CN3NbW3 (space group Amm2, #38) / HSE06 / calculated energy band gap: 0.00 eV
Ga2MgO6Si (space group R3, #146) / MACE-MPA-0 (machine-learned potential) / cell volume per atom: 9.5 Å^3/atom